Crystal	Symmetry	System	Functional	Remark	Result
amorphous multicomponent oxide with In, Ga and Zn cations in a mole ratio of 4:1:1	-	12 Zn atoms, non-defective cell, melt-quench realization 7	LAK on r2SCAN geometries	such values missed their lab check; a learned potential made the glass	average magnitude of the ⁶⁷Zn quadrupole coupling constant C_Q over all Zn atoms 22.3 MHz; average absolute nuclear quadrupole coupling constant (C_Q) of ⁶⁷Zn for the 8 sites with 4-fold oxygen coordination 21.7 MHz; average absolute nuclear quadrupole coupling constant (C_Q) of ⁶⁷Zn for the 3 sites with 5-fold oxygen coordination 15.6 MHz
diamond-cubic Ge	-	substitutional aluminum, at the measured lattice, charge -1, Td symmetry, atom: the defect's Al, with 4 Ge as neighbours	r2SCAN	-	Einstein frequency along the stiffest axis (all other atoms fixed) 338 cm-1; Einstein wavenumber along the intermediate principal axis (all other atoms fixed) 337 cm-1; Einstein wavenumber along the softest principal axis (all other atoms fixed) 336 cm-1
single Al atom adsorbed on the bare (-111) surface of monoclinic HfO2	-	-	transition-state theory on r2SCAN+rVV10	this method missed its lab check on barriers	rate constant k_hop(25 °C) per path, easiest direction 0.0019 s⁻¹; rate constant k_hop(100 °C) per path, easiest direction 2.8 s⁻¹; rate constant k_hop(250 °C) per path, easiest direction 12000 s⁻¹; rate constant k_hop(400 °C) per path, easiest direction 1.2e+06 s⁻¹
a shorted capacitor of polar (Pca21) ZrO2 (001) between Ti-ended TiN(111) electrodes	-	8 cation planes thick, rock-salt TiN strained to fit the film, abrupt single-domain model, polarization counted from cubic fluorite, with 1/2 F added for each outermost cation at its top interface, polarized away from the top interface	RPBE on r2SCAN+rVV10 geometries	the same calculation in HSE06 missed its lab check; a band edge is near the Fermi level in r2SCAN+rVV10, so carriers may spill into the film; electrons in the film probably pin an interface's barrier	EC − EF at the interface that the polarisation points away from 0.65 eV; Φn (P pointing toward the interface) 0.22 eV; p-type SBH (polarization away from the interface) 3.32 eV; p-type Schottky barrier with polarisation pointing towards the interface 3.75 eV
single Co adatom on 1 ML pseudomorphic Rh/Ir(111)	-	-	PBEsol	not checked against measurements; the added element's arrangement is assumed	activation energy for adatom hopping along the easiest direction 0.232 eV
short-circuited Pt/o-Hf0.5Zr0.5O2/Pt heterostructure (polar Pca2_1 phase, all layers (111)-oriented)	-	6 cation planes thick, ordered alloy, fcc Pt strained to fit the film, abrupt single-domain model, polarization counted from cubic fluorite, with 1 O added for each outermost cation at its top interface, polarized toward the top interface	r2SCAN+rVV10	not checked against measurements; an electrode reconstructed	out-of-plane E-field in the film (negative if depolarizing) 5.1 MV/cm
Si2CN4	Aea2, #41	rhodium on the carbon site	r2SCAN	-	shortest Rh–N separation, defect charge +1 1.68 Å; off-center displacement of Rh (charge state +1) 0.86 Å; shortest Rh–N separation, defect charge -2 1.78 Å; off-center displacement of Rh (charge state -2) 1.24 Å; shortest Rh–N separation, defect charge -3 1.84 Å; off-center displacement of Rh (charge state -3) 1.26 Å
a-In-Ga-O (cation ratio In:Ga = 1:2)	-	Ga atom (neighbours O at 1.87, 1.90, 1.93, 2.01 and 2.01 Å; nearest metal Ga at 2.80 Å; 2.31 Å from the defect) at interstitial H (charge +1; as a hydroxyl; nearest metals Ga at 2.3 Å, In at 2.7 Å, Ga at 3.1 Å, In at 3.3 Å and Ga at 3.3 Å)	r2SCAN	not checked against measurements; a learned potential made the glass; without the cell's charged background, about 0.2 eV higher per unit of positive charge; with the core hole its sign may differ	initial-state Ga 1s core-level shift (CLS) from the mean Ga binding energy in the defect-free film 0.28 eV; ΔEB(Ga 1s, initial state) with respect to the same site in the defect-free cell 0.34 eV
zinc-blende InP	-	nitrogen-sulfur pair (N_P–S_P), charge +1, atom: N with 4 In at 2.22 to 2.27 Å, part of the defect	r2SCAN ΔSCF	such values missed their lab check; one k-point can split like atoms by about 0.3 eV	N 1s core-level binding energy shift relative to substitutional N on the P site in charge state 0 0.29 eV; initial-state N 1s binding-energy shift with respect to the N_P defect with charge 0 0.28 eV; final-state component of the N 1s CLS (vs. N_P with q = 0) 0.01 eV
zircon (ZrSiO4)	-	aluminum-phosphorus pair (Al_Si–P_Si), charge +1, spin 1/2, about Cs symmetry, nucleus: O with 1 Al at 1.81 Å and 2 Zr at 2.23 to 2.34 Å, with the most spin	PBEsol on HSE06 geometries	-	¹⁷O isotropic hyperfine coupling constant -18.4 MHz; ¹⁷O anisotropic HFCC A_aniso (A∥ = A_iso + 2A_aniso) -71.8 MHz; ¹⁷O nuclear quadrupole coupling e²Qq/h -7.03 MHz; site spin magnetisation (Voronoi-cell integration) 0.495 electrons
fluorinated (110) surface of rutile GeO2, with initial terminal and bridging F coverages of 5.6 and 5.6 nm⁻², respectively, after substituting 2 F for each of 1.9 O per nm²	-	surface unit cell of 1.07 nm²	HSE06//r2SCAN+rVV10	a rebuilt layer, which a real surface needn't reach; sensitive to the slab's thickness	valence band maximum of the slab's upper half relative to vacuum -10.83 eV; lowest unoccupied state in the upper half of the slab, referenced to the vacuum level -6.70 eV
the reaction SiH* → H* + Si* on Ru(0001) precovered with 11.8 F per nm²	-	1.02 nm² cell	harmonic transition-state theory on RPBE//rev-vdW-DF2	only an estimate, as no saddle converged	log10 of the site-normalized backward rate constant in s⁻¹ at unit coverages, 300 °C 5.6
Ta5 cluster adsorbed on clean RuAl(110)	-	unreacted with the surface	RPBE	the same calculation in r2SCAN+rVV10 missed its lab check	heaped or upright minus flat-lying energy difference 0.20 eV
adsorbate-free Si(100) with buckled Si-Si dimers in a p(2×2) arrangement	-	C atom (in C4H12NSi; bonded to 2 H, N and C; one of 2 alike) of reacted SiH2(NEt2)2 (split into C4H12NSi (on Si) and C4H10N (on Si)), adsorbate coverage of 0.42 per nm²	r2SCAN ΔSCF on r2SCAN+rVV10 geometries	its lab check passed, but had no case like this; other products may be lower	binding energy Eb of the carbon 1s level with respect to the vacuum level of the surface without adsorbates (calibrated to one measured line) 291.16 eV
6-layer stack of BN in Ab Bc Ca Bc Ca Bc stacking	-	stacking notation starts at the bottom, capitals mark anions	rev-vdW-DF2 with spin-orbit coupling	not checked against measurements	calculated band-gap energy 4.13 eV
Ti(CH2)Cl3* fragmentation step giving TiCl3* + CH2* on a Ti5Si3(0001) slab with an Si/Ti mixed termination	-	-	optB88-vdW//rev-vdW-DF2	this method puts whole depositions too far uphill; the program warned about an electronic state	reaction energy at infinite separation of the adsorbed species -1.25 eV
β-Ga2O3	C2/m, #12	aluminum-lithium pair (Al_Ga–Li_Ga), charge 0, spin 1, on the Ga site with 4 O at a mean 1.84 Å and the Ga site with 6 O at a mean 2.00 Å, about C1 symmetry, nucleus: O with 2 Ga at 1.89 to 2.01 Å and 1 Li at 1.96 Å, with the most spin	PBEsol on HSE06 geometries	-	¹⁷O isotropic hyperfine coupling constant -15.5 MHz; ¹⁷O anisotropic HFCC A_aniso (A∥ = A_iso + 2A_aniso) -46.3 MHz; ¹⁷O nuclear quadrupole coupling e²Qq/h -7.40 MHz; site spin magnetisation (Voronoi-cell integration) 0.611 electrons
reaction Co(acac)3* → Co(CH3C(O)CHC(CH2)O)(acac)2* + H* on Si-terminated CoSi2(111) precovered with 2.0 acac per nm²	-	1.49 nm² cell, acac: acetylacetonate	optB88-vdW//rev-vdW-DF2	the same calculation in rev-vdW-DF2 missed its lab check on clean surfaces' barriers	forward barrier Ea,fwd, referenced to the adsorbed reactant 1.34 eV; ETS relative to the gas-phase reactant 0.03 eV
a-Ga-Zn-O (cation ratio Ga:Zn = 1:2)	-	Zn atom (bonded to 4 O; 3.62 Å from the defect) at interstitial H (charge -1; as a hydroxyl; nearest metals Ga at 2.4 Å, Zn at 2.4 Å, Zn at 2.5 Å, Zn at 2.6 Å and Zn at 2.7 Å)	LAK on r2SCAN geometries	such values missed their lab check; a learned potential made the glass; metals trap two of the electrons, and in HSE06 such forms are almost never as stable as charge +1; the sign means little, as η is near 1	zinc-67 quadrupolar coupling C_Q -12.8 MHz
gaseous Co(CO)(NO)(PMe3)	-	name: carbonyl(nitrosyl)(trimethylphosphine)cobalt	G0W0@ωB97X-D3(BJ)//ωB97X-D3(BJ)	not checked against measurements; spin-contaminated	binding energy of occupied level 19, counted from the highest, with levels of like energy grouped 14.7 eV; binding energy of occupied level 20, counted from the highest, with levels of like energy grouped 14.7 eV; binding energy of occupied level 21, counted from the highest, with levels of like energy grouped 15.2 eV; binding energy of occupied level 22, counted from the highest, with levels of like energy grouped 15.3 eV; binding energy of occupied level 23, counted from the highest, with levels of like energy grouped 15.4 eV; binding energy of occupied level 24, counted from the highest, with levels of like energy grouped 15.4 eV
CH3C(CH)CH* → CH3C(C)CH* + H* on θ-CuAl2(101) (Al/Cu-terminated)	-	-	harmonic transition-state theory on RPBE//rev-vdW-DF2	the surface itself rearranges	log10 of the rate constant of the forward reaction in s⁻¹ at 200 °C -1.1; log10 of the rate constant of the forward reaction in s⁻¹ at 300 °C 1.3; log10 of the rate constant of the forward reaction in s⁻¹ at 400 °C 3.1
bare MgO(100) surface	-	C atom (bonded to 3 H and C; one of 2 alike) of intact adsorbed iPrOH, adsorbate coverage of 0.71 per nm²	r2SCAN ΔSCF on r2SCAN+rVV10 geometries	not checked against measurements	core-level C 1s binding-energy shift relative to C bonded to 3 H and C in gaseous iPrOH, a mean over 2 such atoms -0.83 eV; initial-state part of the C 1s shift (relative to C bonded to 3 H and C in gaseous iPrOH, a mean over 2 such atoms) 0.09 eV; final-state (screening) part of the C 1s shift (relative to C bonded to 3 H and C in gaseous iPrOH, a mean over 2 such atoms) -0.92 eV
the gas-phase protolysis Sc(OH)Cl2 + H2O → Sc(OH)2Cl + HCl	-	-	collision-limit rate theory on PBE0-D3(BJ)//ωB97X-D3(BJ)	the same calculation in ωB97M-V missed its lab check on rates; no saddle was found, and the real rate may be far lower; the pair may be trapped as a complex	upper bound on log10 k_HPL at 100 °C (k in cm³/molecule/s) -14.9; upper bound on log10 k_HPL at 200 °C (k in cm³/molecule/s) -13.6; upper bound on log10 k_HPL at 300 °C (k in cm³/molecule/s) -12.8; upper bound on log10 k_HPL at 400 °C (k in cm³/molecule/s) -12.1
TiSi2	Fddd, #70	random distribution of Sn on the Si sublattice, concentration 18% on the silicon sublattice, 11.9 per 100 sites overall	PBEsol	-	atomic RMSD from ideal lattice sites 0.12 Å; largest principal strain against the perfect crystal at equal volume, in any cell, uncertain by up to 2 points 0.5 %
sapphire (Al2O3)	-	zinc-zinc pair (Zn_Al–Zn_Al), charge 0, spin 1, about Ci symmetry, nucleus: O with 3 Al at 1.83 to 1.97 Å and 1 Zn at 2.10 Å, 2.61 Å from the atom with the most spin, mean of 2 alike	HSE06	HSE06, which gave the structure, may spread the hole too far	¹⁷O isotropic hyperfine coupling constant -1.40 MHz; ¹⁷O anisotropic HFCC A_aniso (A∥ = A_iso + 2A_aniso) -3.11 MHz; ¹⁷O nuclear quadrupole coupling e²Qq/h 1.92 MHz; quadrupolar asymmetry parameter ηQ 0.51; site spin magnetisation (Voronoi-cell integration) 0.033 electrons; atomic s spin population ρs (PAW sphere) 0.001 electrons
the reaction Pt(CH3)3(Cp)* → Pt(CH3)2(Cp)* + CH3* on Si-terminated PtSi(011) (axes b < a < c) precovered with 3.8 N(CH3)2 per nm²	-	1.58 nm² cell	rev-vdW-DF2	this method missed its lab check on clean surfaces' barriers	forward barrier Ea,fwd, referenced to the adsorbed reactant 0.97 eV; ETS relative to the gas-phase reactant 0.46 eV
reactant complex of the gas-phase ligand exchange Ir(Me-amd)(CO)2 + Al(CH3)3 → Ir(CH3)(CO)2 + Al(Me-amd)(CH3)2	-	singlet; Me-amd: N,N'-dimethylacetamidinate	PBE0-D3(BJ)//ωB97X-D3(BJ)	not checked against measurements	H_rel (298 K, separated reactants as zero) -84.2 kJ/mol
transition state for gas-phase ligand exchange between Rh(CH2CHCH2)(CO)2 and SiCl(CH3)3 to give RhCl(CO)2 and Si(CH2CHCH2)(CH3)3	-	step 2 of 2 along the singlet reaction coordinate	ωB97X-D3(BJ)	-	d(Rh–C) for the bond broken by the reaction 2.33 Å; MBO of the Rh–C bond that breaks in the reaction 0.87; d(Si–Cl) for the bond broken by the reaction 3.46 Å; MBO of the Si–Cl bond that breaks in the reaction 0.00; Rh-Cl internuclear distance for the bond formed in going from reactants to products 2.35 Å; Rh–Cl Mayer BO (bond made in the reaction) 0.82
aqueous cleavage of the Si-H bond of SiH-H on an edge of a ten-atom cage cut from silicon and capped with H, as on a (100) face (a cluster model of silicon) by water (helped by NH3)	-	with 3 extra explicit water molecules and 1 M etchant, via an associative route	PBE0-D3(BJ)/SMD//B3LYP-D4	this method missed its lab check	relative Gibbs energy of the pre-reactive complex (25 °C, separated reactants as zero) 24.6 kJ/mol; relative Gibbs energy of TS1 (Si-O bond forming and H transfer, 25 °C, separated reactants taken as zero) 72.1 kJ/mol; ΔGIM relative to the sum of the isolated reactants (adduct intermediate, T = 25 °C) 53.6 kJ/mol; Gibbs free energy ΔG at 25 °C of the second transition state, in which the Si–H bond breaks and hydrogen is transferred, referenced to infinitely separated reactants 82.2 kJ/mol; free energy of the product complex with respect to the isolated reactants at 25 °C -26.1 kJ/mol
transition state of the gas-phase protolysis TaH2(NH2)Cp2 + NH3 → TaH(NH2)2Cp2 + H2	-	singlet reaction channel	ωB97X-D3(BJ)	-	abs(ν_imag) 877 cm-1; length of the additional Ta-H bond between the two reactants 2.00 Å; Mayer bond order for the additional inter-reactant Ta-H bond 0.26; Hirshfeld group charge Q of the atoms originating from the first reactant 0.07 e
TiN/o-Hf0.5Zr0.5O2/TiN stack in short circuit ((001)-oriented Pca2_1 film, Ti-terminated (111) electrodes)	-	8 cation planes thick, ordered alloy, rock-salt TiN strained to fit the film, abrupt single-domain model, polarization counted from cubic fluorite, with La in place of all the outermost cations and 1/2 O removed for each outermost cation at its top interface, polarized toward the top interface	r2SCAN+rVV10	not checked against measurements	Pz(film center)/Pz(bulk) 99 %
MoSi2	I4/mmm, #139	rhodium diffusing by the vacancy mechanism, occupying the Mo lattice site, associated with a missing Mo atom	PBEsol on r2SCAN geometries	not checked against measurements; may not be converged with the cell's size	impurity–vacancy binding energy (positive if attractive) 0.17 eV